formula	case	theory	remark	result
GaN(0001), with three Cl for every four top Ga atoms	one impact of a neutral 5 eV H atom, incident along the normal, aimed at a point 0.1 Å from the highest Ga atom, on a line that passes 1.78 Å from Cl 1.8 Å above the top and 1.85 Å from Cl 1.8 Å above the top, slab at 0 K	r²SCAN molecular dynamics	not checked against measurements; one trajectory, not a mean	number of broken bonds remaining in the slab 0.00
pristine Cu(111)	one impact of a neutral 25 eV F atom, incident along the normal, on a line that passes 0.71 Å from Cu at the top and 1.90 Å from Cu at the top, slab at 0 K	PBEsol molecular dynamics	not checked against measurements; one trajectory, not a mean	number of broken bonds remaining in the slab 0.00
bare amorphous Al2O3	one impact of a neutral 25 eV H atom, incident along the normal, aimed at a point 0.1 Å from the highest Al atom, on a line that passes 0.10 Å from Al 0.5 Å below the top and 1.69 Å from O at the top, slab at 0 K	r²SCAN molecular dynamics	not checked against measurements; one trajectory, not a mean; a learned potential made the glass	number of broken bonds remaining in the slab 0.00
dimerized Si(100) (2×1) with a single Br chemisorbed on every dimer atom	one impact of a neutral 75 eV Ar atom, incident along the normal, aimed at a point 0.1 Å from the highest atom, which is Br, on a line that passes 0.10 Å from Br 2.1 Å above the top and 0.70 Å from Si at the top, slab at 0 K	r²SCAN molecular dynamics	not checked against measurements; the slab is thin for this impact; not converged with the k-mesh; one trajectory, not a mean	N_broken, slab bonds still broken between remaining atoms after relaxing 20; number of bonds formed anew between the slab's remaining atoms, relaxed structure 24
free monolayer of h-BN	one impact of a neutral 35 eV Ar atom, incident along the normal, aimed at a point 0.1 Å from the middle of the widest gap between the top atoms, on a line that passes 1.35 Å from N at the top and 1.38 Å from B at the top, slab at 0 K	r²SCAN molecular dynamics	not checked against measurements; one trajectory, not a mean	number of broken bonds remaining in the slab 0.00
clean Si0.5Ge0.5(100)-p(2×2) surface with buckled dimers	one impact of a neutral 35 eV Ar atom, incident along the normal, on a line that passes 0.80 Å from Ge at the top and 1.81 Å from Ge 1.5 Å below the top, slab at 0 K	r²SCAN molecular dynamics	not checked against measurements; not converged with the k-mesh; one trajectory, not a mean	N_broken, slab bonds still broken between remaining atoms after relaxing 10; number of bonds formed anew between the slab's remaining atoms, relaxed structure 16
1L-MoS2	one impact of a neutral 75 eV Ar atom, incident along the normal, aimed at a point 0.1 Å from the highest atom, which is S, on a line that passes 0.10 Å from S at the top and 1.73 Å from Mo 1.6 Å below the top, slab at 0 K	r²SCAN molecular dynamics	not checked against measurements; a longer run might end differently; one trajectory, not a mean	N_broken, slab bonds still broken between remaining atoms after relaxing 0.00; number of bonds formed anew between the slab's remaining atoms, relaxed structure 0.00
1L-WS2	one impact of a neutral 5 eV H atom, incident along the normal, on a line that passes 0.49 Å from S at the top and 1.42 Å from W 1.6 Å below the top, slab at 0 K	r²SCAN molecular dynamics	not checked against measurements; one trajectory, not a mean	number of broken bonds remaining in the slab 0.00